Ni3RhTe8 (nickel rhodium telluride) (C2/m)
functional: r2SCAN+rVV10
nearest neighbours (Ni–Te): 2.57 Å
nearest neighbours (Rh–Te): 2.62 Å

Pt5Ag4 intermetallic (I4/mmm)
functional: r²SCAN
states at Fermi level with spin-orbit coupling: 0.55 per eV per atom

Pt (R-3m)
functional: r²SCAN
unscreened plasma energy of free electrons: 7.71 eV
least unscreened plasma energy over polarisations: 6.60 eV
plasmonic quality −ε1/ε2 at 633 nm: 1.1
sunlight absorbed by an opaque piece: 20 %
daylight through a 10 nm film: 19 %
width of hyperbolic range: 0.00 eV
observed: Pt (Fm-3m): plasma energy 5.1 eV

K4AgCu3F12 (potassium silver copper fluoride) (I4/mmm)
functional: r2SCAN+U
energy above hull: 13 meV/atom
density: 4.06 g/cm³

K3Mg2Cl6F (I4/mmm)
functional: r2SCAN+rVV10 shifted to the HSE06 gap
refractive index at long wavelengths: 1.61
electronic permittivity: 2.59
refractive index at 589 nm: 1.63
birefringence at long wavelengths: 0.018
birefringence at 589 nm: 0.020
Abbe number: 54

Sr3Al2Sn2 (Immm)
functional: r²SCAN
theoretical band gap: 0.0 eV

Ca5Ir19P12 (calcium iridium phosphide) (P-62m)
functional: r²SCAN
mean Bader charge (Ca): 1.40 e
mean Bader charge (Ir): -0.37 e
mean Bader charge (P): 0.00 e

CaSc3Pt8 (R3m)
functional: r²SCAN
unscreened plasma energy of free electrons: 3.45 eV
lowest plasmon: 21.02 eV
plasmonic quality −ε1/ε2 at 633 nm: 0.07
sunlight absorbed by an opaque piece: 37 %
daylight through a 10 nm film: 14 %
width of hyperbolic range: 0.00 eV